{"compound": "(101)-oriented alpha-cristobalite SiO2 with 4.9 Q3 Si-OH surface sites per nm²", "system": "band of the rock of CH3 bonded to Si (mixed with the bend of OH bonded to Si; the highest in wavenumber of 3 such; 4 modes per cell) at the reacting site after the step O-H* + SiMe3(NMe2) → O-SiMe3* + HNMe2, lateral cell size 1.6 nm²", "method": "HSE06-D3(BJ)", "remark": "not checked against measurements; the product may have lower forms", "absolute IR intensity A per cell (E-field perpendicular to the surface) [km/mol]": 82}